NaAlF4 (space group Cmcm) / DFT-PBE / D_calc: 2.80 g/cm3 / E_compound − E_competing phases: -5 meV per atom / atomization energy per atom: 4.83 eV atom⁻¹
ClF₃Ge (space group Cmc2₁) / r2SCAN+D4 / D_calc: 2.87 g/cm3 / E_compound − E_competing phases: 19 meV per atom
B₄F₂O₅ (space group Pnma) / DFT-r2SCAN / ΔH_f: -2.66 eV atom⁻¹
BaN₂O₂Si₂ (space group Cmc2₁) / r2SCAN+rVV10 / D_calc: 4.59 g/cm3 / E_compound − E_competing phases: -8 meV per atom / atomization energy per atom: 6.23 eV atom⁻¹
iron zinc nitride (Fe₁₂ZnN₄) (space group Im3̄) / r2SCAN, by a search for non-collinear orders / net magnetic moment (non-collinear calculation): 11.64 μB per formula unit
CGe₃Hf₃Ta₂ (space group P6₃/mcm) / DFT-r2SCAN / V/N: 16.0 Å3/atom
Na2BeCl4 (space group P21/m) / DFT-PBE / D_calc: 1.93 g/cm3 / atomization energy per atom: 3.34 eV atom⁻¹
AgCaCrF6 (space group P-31c) / r2SCAN+U / ΔH_f: -3.01 eV atom⁻¹